An O atom (bonded to 2 In, 1 Ga and 1 Zn; 3.60 Å from the defect) at interstitial H (charge +1; as a hydroxyl; nearest metals Zn at 2.3 Å, Zn at 2.4 Å, In at 2.5 Å, Ga at 2.7 Å and Ga at 3.4 Å) in underdense amorphous InGaZnO4 of density 5.53 g/cm³ was studied in DFT (r2SCAN) (remark: such values missed their lab check; a learned potential made the glass; the sign means little, as η is near 1), where its ¹⁷O quadrupole coupling C_Q (eQV_zz/h) equals 2.62 MHz and its electric field gradient asymmetry parameter equals 0.93.

Within DFT (r2SCAN), an O atom (bonded to 4 In; 2.75 Å from the defect) at an O vacancy holding two H (charge +2; as one H on metal and a hydroxyl; the missing O was bonded to 3 In and 1 Zn; nearest metals Zn at 1.9 Å, In at 2.1 Å, In at 2.2 Å, In at 2.4 Å and In at 3.6 Å) in a-In–Ga–Zn–O with cation ratio In:Ga:Zn = 4:1:1 (remark: such values missed their lab check; a learned potential made the glass) is found to have a ¹⁷O quadrupole coupling C_Q (eQV_zz/h) of 1.55 MHz and an electric field gradient asymmetry parameter of 0.30.

Within HSE06 on r2SCAN geometries, an O atom (bonded to 1 In, 1 Ga and 1 Zn; 3.02 Å from the defect) at interstitial H (charge +1; as a hydroxyl; nearest metals Ga at 2.5 Å, In at 2.7 Å, Ga at 2.8 Å, Zn at 2.8 Å and In at 2.9 Å) in a-In–Ga–Zn–O with cation ratio In:Ga:Zn = 2:2:1 (remark: such values missed their lab check; a learned potential made the glass) is found to have a ¹⁷O quadrupole coupling C_Q (eQV_zz/h) of 3.76 MHz.

Within DFT (r2SCAN), an O atom (bonded to 1 In and 3 Zn; 2.68 Å from the defect) at an O vacancy holding two H (charge 0; as two H on metals; the missing O was bonded to 1 In, 1 Ga and 2 Zn; nearest metals Ga at 1.8 Å, Zn at 1.8 Å, Zn at 2.5 Å, In at 2.9 Å and Zn at 3.5 Å) in a-In–Ga–Zn–O with cation ratio In:Ga:Zn = 1:3:6 (remark: such values missed their lab check; a learned potential made the glass; includes a lasting rearrangement of the glass) is found to have a ¹⁷O quadrupole coupling C_Q (eQV_zz/h) of 2.00 MHz and an electric field gradient asymmetry parameter of 0.71.